According to PET-MAD (a learned potential), a Σ17(410) grain boundary in Mo, second form, with its roomy atom taken out and S for its tight atom has a GB segregation energy E_seg per defect of -1.50 eV and an excess volume per unit grain boundary area of 0.843 Å.
According to PET-MAD (a learned potential), a Σ27(115) grain boundary in Cu with S in hole 1 and its roomy atom taken out has a GB segregation energy E_seg per defect of -0.585 eV, a grain boundary energy of 0.794 J m⁻² and an excess volume per unit grain boundary area of 1.25 Å.
According to PET-MAD (a learned potential), a Σ17(410) grain boundary in Mo, second form, with S for its roomy atom and C for its tight atom has a GB segregation energy E_seg per defect of -1.87 eV and an excess volume per unit grain boundary area of 0.660 Å.
At the PET-MAD (a learned potential) level, a Σ19(116) grain boundary in Cu, second form, with C in hole 2 and C for its roomy atom shows a GB segregation energy E_seg per defect of 0.301 eV, a grain boundary energy of 1.07 J m⁻² and an excess volume per unit grain boundary area of 0.638 Å.
According to PET-MAD (a learned potential), a (11-24) grain boundary in Ru with S substituted at both the large- and small-volume sites has a GB segregation energy E_seg per defect of -1.62 eV, a grain boundary energy of 0.0891 J m⁻² and an excess volume per unit grain boundary area of 0.848 Å.
At the PET-MAD (a learned potential) level, a (10-15) grain boundary in Ru with C in hole 1 shows a GB segregation energy E_seg per defect of -1.36 eV, a grain boundary energy of 1.01 J m⁻² and an excess volume per unit grain boundary area of 0.351 Å.